- elementary step AlHF* + * → AlF* + H* on Mo(110): r2SCAN+rVV10//rev-vdW-DF2 (remark: the same calculation in rev-vdW-DF2 missed its lab check) reaction barrier measured from the adsorbed reactant 0.05 eV
- breakdown of Ru(C2H5)(CO)2 already adsorbed on ruthenium (0001) into Ru(CO)2* and C2H5*: optB88-vdW//rev-vdW-DF2 (remark: the same calculation in rev-vdW-DF2 missed its lab check) reaction barrier measured from the adsorbed reactant 0.85 eV